- CoSi2 (space group Fm-3m), fluorite-type structure, in biaxial tension in (111), equal strains in the plane, free along its normal: r2SCAN biaxial modulus in the linear elastic regime 367 GPa
- Si3N4 (space group P6_3/m), β-Si3N4-type structure, in biaxial tension in (10-10), equal strains in the plane, free along its normal: r2SCAN biaxial modulus in the linear elastic regime 510 GPa
- TiSi2 (space group Fddd), C54 structure, axes b < a < c, in biaxial tension in (100), equal strains in the plane, free along its normal: r2SCAN biaxial modulus in the linear elastic regime 467 GPa
- TiN (space group Fm-3m), in biaxial tension in (111), equal strains in the plane, free along its normal: r2SCAN biaxial modulus in the linear elastic regime 604 GPa